DFT results

TaScSrBaO6 (I-4), (001) slab by DFT-r2SCAN → surface formation energy 1.24 J m⁻²